First-principles data

[DFT-HSE06] Ti6CO2 (P-31m): V/N = 12.2 Å^3/atom
[DFT-r2SCAN] Hg5PbSe6 (C2/m, #12): V/N = 25.6 Å^3/atom
[SevenNet-0 (machine-learned potential)] Al2B6N5P3 (P3m1, #156), -2% [1-100] uniaxial strain: V/N = 9.2 Å^3/atom
[DFT-r2SCAN] MoTa2Ge2Si4 (C222, #21): V/N = 14.6 Å^3/atom